## CuMnO2 in P-1
LDA results
computed band gap: 0.4 eV